* Be₅Sc (space group P6/mmm, No. 191): rSCAN DOS within ~0.2 eV of E_F 0.258 states/eV per atom
* InSbSn (space group P3m1, No. 156): SCAN+rVV10 DOS within ~0.2 eV of E_F 0.367 states/eV per atom, average electron speed at the Fermi level 10.05 10⁵ m/s
* GeNi₂PdPtSi (space group P4mm, No. 99), under uniaxial strain of -2.4% in the [110] direction: DFT (r2SCAN) DOS within ~0.2 eV of E_F 0.177 states/eV per atom, E_strained − E_unstrained 6.029 meV atom⁻¹, uniaxial stress σ (positive in tension) -6.288 GPa
* Sr2PtAuN (space group P4/mmm): SCAN+rVV10 DOS within ~0.2 eV of E_F 0.358 states/eV per atom
* Ag₂SeTe₂ (space group C2/m, No. 12), [100]–[010] shear strain: +1.2%: PBEsol+SOC DOS within ~0.2 eV of E_F 0.525 states/eV per atom
* TaNbVN3 (space group Amm2): vdW-DF-cx DOS within ~0.2 eV of E_F 0.139 states/eV per atom
* BaAuZn2Sn (space group I4mm): r²SCAN+SOC DOS within ~0.2 eV of E_F 0.372 states/eV per atom
* Zr2RuIn (space group P4/mmm): TM DOS within ~0.2 eV of E_F 0.793 states/eV per atom, average electron speed at the Fermi level 2.791 10⁵ m/s